Simulation summary

DD-RSH-CAM run on GeAsSe in Pnna, interstitial C finished: C–As nearest-neighbour bond length for charge +1 = 1.97 Å, C–Ge nearest-neighbour bond length for charge 0 = 1.99 Å, C–As nearest-neighbour bond length for charge -2 = 1.99 Å
HSE06 run on zinc-blende aluminum arsenide in F-43m, no. 216, C atom occupying an Al lattice site finished: C–As nearest-neighbour bond length for charge +1 = 2.12 Å, distance of the C atom from the lattice site, charge +1 = 0.02 Å, C–As nearest-neighbour bond length for charge 0 = 2.14 Å, distance of the C atom from the lattice site, charge 0 = 0.01 Å, C–As nearest-neighbour bond length for charge -1 = 2.18 Å, distance of the C atom from the lattice site, charge -1 = 0.03 Å
DD-RSH-CAM run on monoclinic As2Se3 (arsenic triselenide) in C2/m, no. 12, C interstitial defect finished: C–As nearest-neighbour bond length for charge +4 = 1.94 Å, C–Se nearest-neighbour bond length for charge +2 = 1.95 Å, C–Se nearest-neighbour bond length for charge -2 = 1.90 Å